When oxygen at an interstitial site (O_{i}) in AlNTi2 [P63/mmc, hexagonal] is calculated with r2SCAN meta-GGA, the binding energy Eb of one inserted O atom is 3.75 eV, the ΔV on adding one O atom is 3.1 Å^3 and the ΔM_tot of the cell on adding one O atom is 0.00 Bohr magnetons. We ran r2SCAN meta-GGA on a (100) slab of ordered In0.5Ga0.5N [Pna21, orthorhombic] and found that its γ_surf is 1.59 J/m2. We ran r2SCAN meta-GGA on Na2CO3 [C2/m] and found that its magnetic moment per atom is 0.00 μ_B/atom. We ran r2SCAN, harmonic on Se4SnSr2 [Ama2, orthorhombic] and found that its min. optical phonon freq. at Γ (DFT-r2SCAN, neg. if imag.) is 26 cm-1, its frequency of the top phonon branch at Γ at the r2SCAN level, ignoring LO-TO splitting is 246 cm-1, its lowest cell-doubling phonon frequency (r2SCAN, negative if imaginary) is 12 cm-1, its frequency of the leading phonon instability in r²SCAN (negative, 0 if no mode is unstable) is 0 cm-1, its highest r2SCAN phonon frequency is 255 cm-1 and its phonon DOS centroid (r2SCAN) is 120 cm-1. When MgCdSe2 [P-4m2] is calculated with HSE06 hybrid DFT, the ΔEf is -1.08 eV atom⁻¹. When CuAu-I Ga0.5Al0.5As is calculated with r2SCAN+rVV10, the volumetric mass density is 4.53 g/cm3, the energy relative to the most stable decomposition products is 4 meV/atom and the E_coh is 3.74 eV atom⁻¹. We ran r2SCAN meta-GGA on TaTi2Tl [P4/mmm, tetragonal] and found that its elongation ratio of the Wulff shape is 1, its ECS flatness is 1.209, its Wulff area fraction of the main facet family is 26 %, its surface energy weighted by Wulff facet area fractions is 1.76 J/m2, its 5 nm particle formation energy is 0.222 eV atom⁻¹ and its equilibrium morphology sphericity is 0.95. When Li3Zn2SbO6 [C2/m] is calculated with r2SCAN meta-GGA, the volumetric mass density is 5.31 g/cm3, the energy relative to the most stable decomposition products is 12 meV/atom and the E_coh is 4.13 eV atom⁻¹.